Compound & Space group & Functional & ΔE$_{mix}$ vs. P3m1 In$_4$Al$_2$P$_3$As$_3$ and P3m1 In$_4$Al$_2$P$_3$Sb$_3$ [meV atom⁻¹] \\
\hline
Al4 As5 In8 P6 Sb1 & Cm & DFT-PBEsol & 4.522 \\